First-principles data

r2SCAN+rVV10 gives an MFM capacitor at V = 0 (film: Pca21 Hf$_{0.5}$Zr$_{0.5}$O$_{2}$ (001), both electrodes: TaN (111) with Ta termination) (10 cation planes thick, ordered alloy, rock-salt TaN strained to fit the film, abrupt single-domain model, polarization counted from cubic fluorite, at the interface that the polarization points toward) (remark: not checked against measurements; an electrode reconstructed) a surface density of contacts between the film's Hf and the electrode's Ta of 15.1 per nm², a smallest interatomic separation between film-side Hf and electrode-side Ta of 2.92 Å and an average contact length d$_{avg}$ from hafnium in the film to tantalum in the electrode of 3.36 Å.